Computed values

Crystal, Space group, Theory, Result
calcite-type InBO3, -, DFT-r2SCAN, EFG tensor eigenvalue V_zz for In -3.21 ×10²¹ V/m²; (V_xx − V_yy)/V_zz at the In site 0.00; In NQCC (absolute value) 59.9 MHz; highest ν_NQR(In) 9.98 MHz; EFG tensor eigenvalue V_zz for B 2.76 ×10²¹ V/m²; (V_xx − V_yy)/V_zz at the B site 0.00
Cs2Na2CeS4, C2/m, r2SCAN+rVV10, EFG tensor eigenvalue V_zz for Cs -4.33 ×10²¹ V/m²; (V_xx − V_yy)/V_zz at the Cs site 0.53; Cs NQCC (absolute value) 0.359 MHz; highest ν_NQR(Cs) 0.075 MHz; EFG tensor eigenvalue V_zz for Na 0.53 ×10²¹ V/m²; (V_xx − V_yy)/V_zz at the Na site 0.22
Ca7Mg, Fm-3m, DFT-r2SCAN, EFG tensor eigenvalue V_zz for Mg 0.00 ×10²¹ V/m²
TlSb, C2/m, r2SCAN+rVV10, EFG tensor eigenvalue V_zz for Tl -5.81 ×10²¹ V/m²; (V_xx − V_yy)/V_zz at the Tl site 0.49; EFG tensor eigenvalue V_zz for Sb -19.0 ×10²¹ V/m²; (V_xx − V_yy)/V_zz at the Sb site 0.36; Sb NQCC (absolute value) 249 MHz; highest ν_NQR(Sb) 73.0 MHz
Zr6BeK8Cl20, Fm-3m, r2SCAN+rVV10, EFG tensor eigenvalue V_zz for K -3.31 ×10²¹ V/m²; (V_xx − V_yy)/V_zz at the K site 0.00; K NQCC (absolute value) 4.83 MHz; highest ν_NQR(K) 2.41 MHz; EFG tensor eigenvalue V_zz for Be 0.00 ×10²¹ V/m²; EFG tensor eigenvalue V_zz for Zr -13.7 ×10²¹ V/m²
ScNiB4, I4/mmm, DFT-r2SCAN, EFG tensor eigenvalue V_zz for Ni -3.45 ×10²¹ V/m²; (V_xx − V_yy)/V_zz at the Ni site 0.64; Ni NQCC (absolute value) 13.5 MHz; highest ν_NQR(Ni) 7.20 MHz
SnCuLa3S7, P6_3, DFT-r2SCAN, EFG tensor eigenvalue V_zz for La 9.22 ×10²¹ V/m²; (V_xx − V_yy)/V_zz at the La site 0.96; La NQCC (absolute value) 45.9 MHz; highest ν_NQR(La) 8.86 MHz; EFG tensor eigenvalue V_zz for Cu 7.92 ×10²¹ V/m²; (V_xx − V_yy)/V_zz at the Cu site 0.00
InPtFeO6, P4_2nm, r2SCAN+U, EFG tensor eigenvalue V_zz for Fe 4.11 ×10²¹ V/m²; (V_xx − V_yy)/V_zz at the Fe site 0.52; EFG tensor eigenvalue V_zz for In 7.58 ×10²¹ V/m²; (V_xx − V_yy)/V_zz at the In site 0.60; In NQCC (absolute value) 141 MHz; highest ν_NQR(In) 22.9 MHz
PbCd2MnO6, P21/c, r2SCAN+U, EFG tensor eigenvalue V_zz for Pb 7.96 ×10²¹ V/m²; (V_xx − V_yy)/V_zz at the Pb site 0.50; EFG tensor eigenvalue V_zz for Cd -7.10 ×10²¹ V/m²; (V_xx − V_yy)/V_zz at the Cd site 0.34; EFG tensor eigenvalue V_zz for Mn 1.13 ×10²¹ V/m²; (V_xx − V_yy)/V_zz at the Mn site 0.05
Al4RhBa, Pmma, DFT-r2SCAN, EFG tensor eigenvalue V_zz for Ba -7.27 ×10²¹ V/m²; (V_xx − V_yy)/V_zz at the Ba site 0.51; Ba NQCC (absolute value) 41.5 MHz; highest ν_NQR(Ba) 21.6 MHz; EFG tensor eigenvalue V_zz for Rh 3.61 ×10²¹ V/m²; (V_xx − V_yy)/V_zz at the Rh site 0.46
C11H10ClN3O, P-1, r2SCAN+rVV10, EFG tensor eigenvalue V_zz for O -18.2 ×10²¹ V/m²; (V_xx − V_yy)/V_zz at the O site 0.23; O NQCC (absolute value) 11.2 MHz; highest ν_NQR(O) 3.34 MHz; EFG tensor eigenvalue V_zz for Cl 34.9 ×10²¹ V/m²; (V_xx − V_yy)/V_zz at the Cl site 0.10
Na3Mn2NpSe6, C2/m, DFT-r2SCAN, EFG tensor eigenvalue V_zz for Mn 0.63 ×10²¹ V/m²; (V_xx − V_yy)/V_zz at the Mn site 0.12; Mn NQCC (absolute value) 5.00 MHz; highest ν_NQR(Mn) 1.50 MHz